We ran HSE12s on Hf4Zr4Ir4Co3Ni (P-43m) (remark: not the ground state; doubtful: it includes the strain energy of another functional's geometry) and found that its HfZrIrCo–HfZrIrNi mixing energy (F4̄3m endmembers as reference) is 0.731 meV per atom.